Calculated properties

formula, case, theory, d_min(O_ads-Ir_surf) [angstrom], "largest C-O bond length change, adsorbed minus free molecule [angstrom]", "largest O-H bond length change, adsorbed minus free molecule [angstrom]", "largest C-H bond length change, adsorbed minus free molecule [angstrom]"
HCOOH adsorbed on bare Ir(111), "coverage 0.98 per nm², intact", r2SCAN+rVV10, 2.16, -0.048, 0.037, -0.005